DFT-r2SCAN predicts that the (105) surface of Th$_5$AsSe$_4$ (space group Immm) has an E$_{vac}$ − E$_F$ of 2.7 eV.
r2SCAN+rVV10 predicts that PbZrO$_4$ (space group P2/c) has a ΔH$_f$ of -2.4 eV per atom.
DFT-r2SCAN gives the (101) surface of AuTl$_5$Bi$_2$ (space group C2/c) (remark: on (101), C next to Tl, H to Au) a dissociative adsorption barrier of gas-phase CH$_4$ (r2SCAN) of 2.635 eV and an E$_{TS}$ for CH$_4$ dissociation in r2SCAN of 2.64 eV.
DFT-r2SCAN gives Cl at an interstitial site in Pd$_7$B$_3$ (space group P6$_3$mc) (remark: with one B atom pushed out of its site, with the framework broken) a binding energy E$_b$ of one inserted Cl atom of -2.70 eV.